{"compound": "Tl₂Ir₂O₇ (thallium iridate)", "space_group": "P3₁21", "method": "DFT-r2SCAN", "modulus of rigidity (G) [GPa]": 76, "Young's modulus [GPa]": 197}
{"compound": "chalcostibite copper antimony disulphide", "method": "r2SCAN+D4", "modulus of rigidity (G) [GPa]": 31, "Young's modulus [GPa]": 77}
{"compound": "Sn₇InMoMg₇Sb₁₆", "space_group": "P1", "method": "r2SCAN+rVV10", "modulus of rigidity (G) [GPa]": 15, "Young's modulus [GPa]": 41}
{"compound": "Cu6HfO8", "space_group": "Fm-3m", "method": "r2SCAN+U", "modulus of rigidity (G) [GPa]": 45, "Young's modulus [GPa]": 123}
{"compound": "TlFeO3", "space_group": "Pnma", "method": "r2SCAN+U", "modulus of rigidity (G) [GPa]": 72, "Young's modulus [GPa]": 192}
{"compound": "Al₂Zn₂MgTe₆", "space_group": "C2", "method": "r2SCAN+rVV10", "modulus of rigidity (G) [GPa]": 19, "Young's modulus [GPa]": 49}
{"compound": "TaMoTe4", "space_group": "Pmn21", "method": "r2SCAN+D4", "modulus of rigidity (G) [GPa]": 21, "Young's modulus [GPa]": 54}
{"compound": "Re₃GaN₆", "space_group": "P6₃22", "method": "DFT-r2SCAN", "modulus of rigidity (G) [GPa]": 127, "Young's modulus [GPa]": 318}
{"compound": "BaYCuTe3", "space_group": "Cmcm", "method": "DFT-r2SCAN", "modulus of rigidity (G) [GPa]": 18, "Young's modulus [GPa]": 48}
{"compound": "Bi₁₄GdLaTe₁₆Se₁₆", "space_group": "P1", "method": "r2SCAN+rVV10", "modulus of rigidity (G) [GPa]": 14, "Young's modulus [GPa]": 36}
{"compound": "Ra2GeO4", "space_group": "Pbam", "method": "DFT-r2SCAN", "modulus of rigidity (G) [GPa]": 28, "Young's modulus [GPa]": 74}
{"compound": "Al₂GaN₃", "space_group": "Cc", "method": "DFT-r2SCAN", "modulus of rigidity (G) [GPa]": 125, "Young's modulus [GPa]": 312}
{"compound": "Ho4Si3B8", "space_group": "P4/mbm", "method": "DFT-r2SCAN", "modulus of rigidity (G) [GPa]": 72, "Young's modulus [GPa]": 180}
{"compound": "CoFeAs", "space_group": "F4̄3m", "method": "DFT-r2SCAN", "modulus of rigidity (G) [GPa]": 63, "Young's modulus [GPa]": 169}
{"compound": "perovskite dysprosium orthogallate", "method": "DFT-r2SCAN", "modulus of rigidity (G) [GPa]": 95, "Young's modulus [GPa]": 248}
{"compound": "In₂Ag₅Mn", "space_group": "Pmm2", "method": "DFT-r2SCAN", "modulus of rigidity (G) [GPa]": 30, "Young's modulus [GPa]": 81}
{"compound": "Zn₂Mn₅W₇Si₂₂", "space_group": "P4/mmm", "method": "DFT-r2SCAN", "modulus of rigidity (G) [GPa]": 171, "Young's modulus [GPa]": 401}
{"compound": "RbSeS", "space_group": "P-1", "method": "r2SCAN+rVV10", "modulus of rigidity (G) [GPa]": 5, "Young's modulus [GPa]": 14}
{"compound": "VTaTiO₆", "space_group": "P4₂nm", "method": "r2SCAN+U", "modulus of rigidity (G) [GPa]": 93, "Young's modulus [GPa]": 247}
{"compound": "Sc₆RbN₃S₄", "space_group": "P3̄m1", "method": "DFT-r2SCAN", "modulus of rigidity (G) [GPa]": 75, "Young's modulus [GPa]": 184}
{"compound": "ZnPd₁₂Sb₃", "space_group": "P4/mmm", "method": "DFT-r2SCAN", "modulus of rigidity (G) [GPa]": 53, "Young's modulus [GPa]": 142}
{"compound": "Sc2Sb", "space_group": "P4/nmm", "method": "DFT-r2SCAN", "modulus of rigidity (G) [GPa]": 47, "Young's modulus [GPa]": 117}
{"compound": "Cd2Ge2AsP3", "space_group": "C2", "method": "DFT-r2SCAN", "modulus of rigidity (G) [GPa]": 37, "Young's modulus [GPa]": 94}
{"compound": "Sc₂Lu₃N₄", "space_group": "R3̄m", "system": "spin polarization neglected", "method": "DFT-r2SCAN", "modulus of rigidity (G) [GPa]": 85.5, "Young's modulus [GPa]": 214}